Computed values

pristine Ru(0001), adsorbed product of the step Cu(acac)2 → Cu(acac)* + acac*, adsorption density 0.99 nm⁻²
functional: r2SCAN on r2SCAN+rVV10 geometries
remark: the product may have lower forms
work function of the adsorbate-covered surface: 3.48 eV